Crystal; Space group; System; Theory; Remark; Result
molybdenum(IV) selenide; -; two-dimensional crystal, using the NbSe2 cell parameters; DFT (PBEsol); -; "average nearest-neighbor distance ⟨dNN⟩ 2.549 Å; separation of the outermost nuclei along the surface normal 3.226 Å; average nearest-neighbor distance at the 6-coordinate Mo site 2.549 Å"
CsBrF; I4/mmm, No. 139; -; B3LYP; -; calculated lowest direct band-gap energy E_dir 4.327 eV
PbTiN2; R-3m, No. 166; P = 2 GPa; DFT (PBE); -; volumetric strain -1.247 %
Al2O3; Pnnm; at 4 GPa; DFT (PBE); doubtful; hole eff. mass (directional harmonic avg.) 2.316 m0
PbSi5C6; P3m1, No. 156; -; HSE06@PBE; -; calculated lowest direct band-gap energy E_dir 1.756 eV
Ge2SnSiO8; Pmmm; -; r2SCAN meta-GGA; -; V/N 9.7 Å³/atom
HfPtS2Se2; P3m1; -1% uniaxial strain along [1-100]; GLLB-SC; doubtful; hole eff. mass (directional harmonic avg.) 1.300 m0
Sn2Ge5Te7; C2/m, No. 12; -; PET-OMAD-S (machine-learned potential); -; "Voigt–Reuss–Hill shear modulus 27.74 GPa; Hill-averaged Young's modulus 69.48 GPa"